Simulation summary

Br4 Li1 Mn1 Rb1 (space group P2$_1$/m) | r2SCAN+U+rVV10 | magnetic moment: 0.00 μ_B/atom
Hf1 Mg1 N1 Zr2 (space group P4/mmm) | DFT-r2SCAN | Hf–N nearest-neighbor distance: 2.20 Å | Zr–N nearest-neighbor distance: 2.28 Å | Mg–Zr nearest-neighbor distance: 3.16 Å
LaYSc6 (space group P-6m2) | DFT-r2SCAN | magnetic moment: 0.54 μ_B/atom
Ba3YPtRuO9 (space group C2/m) | DFT-r2SCAN | rigidity modulus: 40.7 GPa | Young modulus: 110 GPa | ν: 0.35 | volumetric mass density: 7.04 g/cc | B: 119 GPa | universal anisotropy factor A$_U$: 1.3
CaInF6 (space group Fm-3m) | DFT-r2SCAN | heat of formation: -2.81 eV per atom
As1 La1 O1 Zr1 (space group P4/nmm) | DFT-r2SCAN | n(La 5d) per atom summed over filled states: 1.4 | normalized first moment of the occupied La 5d projected density of states about E$_F$: -4.08 eV | n(La 4f) per atom summed over filled states: 0.2 | normalized first moment of the occupied La 4f projected density of states about E$_F$: -3.52 eV | n(Zr 4d) per atom summed over filled states: 3.1 | normalized first moment of the occupied Zr 4d projected density of states about E$_F$: -1.88 eV
CsK3Br4 (space group Cmmm) | r2SCAN + spin-orbit coupling | valence-band spin splitting: 0.00 meV | valence-band linear Rashba/Dresselhaus spin-splitting coefficient: 0.00 eV Å | spin splitting Δ$_{CB}$: 0.00 meV | coefficient α of the linear-in-k spin splitting in the conduction band: 0.00 eV Å
Bi2 Ca2 Zn1 (space group Cmc2$_1$) | DFT-HSE06 | computed band-gap energy: 0.38 eV
Cd2 F8 Na1 Sr1 (space group Pmmm) | DFT-r2SCAN | Cd–F nearest-neighbor distance: 2.27 Å | Na–F nearest-neighbor distance: 2.38 Å | Sr–F nearest-neighbor distance: 2.45 Å
SrCaNi3 (space group P3m1) | r2SCAN+rVV10 | ρλ along the worst axis: 34.5 ×10⁻¹⁶ Ω m² | current spin polarization: -9 %
Cd1 O8 S2 Sr1 (space group P$\bar{3}$) | DFT-r2SCAN | sulfur electric field gradient (V$_{zz}$): -0.93 ×10²¹ V/m² | S-site field-gradient asymmetry parameter: 0.00 | magnitude of C$_Q$(S): 1.56 MHz | frequency of the uppermost S NQR line: 0.781 MHz
Rh5 Ru1 Ta6 (space group Immm) | DFT-r2SCAN | reflection dip wavelength λ$_{dip}$: 720 nm | dip reflectance: 48 %
MgBr$_2$·6H$_2$O (space group C2/m) | r2SCAN+rVV10 | cell volume per atom: 10.6 Å³ per atom
zinc tin diphosphide (space group P$\bar{4}$m2) | DFT-r2SCAN | electron mass m* in the basal (ab) plane: 0.18 m_e | effective mass of electrons along the crystallographic c axis: 0.21 m_e
Ga1 Nb1 O6 Sr2 (space group I4/m) | DFT-r2SCAN | m$_h$* (ab plane): 2.7 m_e | m$_h$* along c: 1.1 m_e
Cl6 Cs1 Cu1 Zn2 (space group C2/c) | r2SCAN+rVV10 | average Bader charge of Cs: 0.89 e | average Bader charge of Cu: 0.64 e | average Bader charge of Zn: 1.17 e | average Bader charge of Cl: -0.64 e